{"formula": "Pb2BiNbO6", "sg": "P4/mmm", "xc": "SevenNet-l3i5 (machine-learned potential)", "softest optical mode frequency at q = 0 (negative if unstable) [cm-1]": -256.9}
{"formula": "Cu₅Pt", "sg": "C2/m", "case": "+1% strain along the [001] axis, no transverse cell relaxation", "xc": "GGA-PBEsol", "mean density of states in a window of roughly ±0.2 eV centred on E_F [states/eV per atom]": 0.327, "E_strained − E_unstrained [meV per atom]": 0.887, "uniaxial tensile stress (negative in compression) [GPa]": 2.764}
{"formula": "indium monoantimonide", "sg": "C2/m", "xc": "LDA", "mean density of states in a window of roughly ±0.2 eV centred on E_F [states/eV per atom]": 0.585, "Fermi velocity averaged over the Fermi surface [10⁵ m/s]": 10.08}
{"formula": "AlGa₆As₇", "sg": "R3m", "xc": "GGA-PBEsol", "electron band mass [m₀]": 0.03}
{"formula": "calcium gallium sulfide", "sg": "Cccm", "case": "uniaxially strained by -1.5% along [100]", "xc": "GGA-PBEsol", "electron band mass [m₀]": 0.44}
{"formula": "Nb₂Se₅", "sg": "I4/mmm", "xc": "PW91", "mean density of states in a window of roughly ±0.2 eV centred on E_F [states/eV per atom]": 0.549}
{"formula": "YLaTe₆", "case": "nanosheet, under an in-plane biaxial strain of +1.5%", "xc": "GGA-PBEsol", "remark": "doubtful", "mean density of states in a window of roughly ±0.2 eV centred on E_F [states/eV per atom]": 0.278}
{"formula": "MnNi", "sg": "P6̄m2", "xc": "GGA-PBE", "remark": "not the ground state; doubtful", "mean density of states in a window of roughly ±0.2 eV centred on E_F [states/eV per atom]": 1.492, "Fermi velocity averaged over the Fermi surface [10⁵ m/s]": 2.690}